First-principles data

HSE12s predicts that HfZr$_{3}$VN$_{5}$ (110) [I4mm, tetragonal] (9.0 Å thin film) (remark: not the ground state; doubtful: this k-mesh is coarse for a metal) has an E$_{vac}$ − E$_{F}$ of 1.8 eV.

PBEsol predicts that MnCo$_{4}$Ni$_{4}$ (100) [I4/mmm, tetragonal] (3.7 Å thin film) has an E$_{vac}$ − E$_{F}$ of 4.6 eV.

r2SCAN predicts that an O-for-F substitution (site 3 of 6) in a sheet of Nb$_{2}$AgF$_{12}$ (sublattice concentration 1/24) (remark: doubtful) has an E$_{vac}$ − E$_{F}$ of 8.5 eV.

TASK predicts that BaAl$_{2}$Sn$_{2}$ (100) [I4/mmm, tetragonal] (7.0 Å thin film) has an E$_{vac}$ − E$_{F}$ of 3.4 eV.